First-principles data

[RPBE] diffusion of the pair of substitutional B and a vacancy on Si sites along the (131) twin boundary in C54 TiSi2, in the a<b<c setting (remark: not checked against measurements): point-defect segregation energy from bulk TiSi2 (negative if exothermic) = -1.56 eV